Calculated properties

vdW-DF2 run on HfCl4 adsorption complex on clean Cu(100), coverage 0.99 × 10¹⁴ cm⁻², molecular state finished: shortest adsorbate–surface Hf–Cu distance = 2.58 Å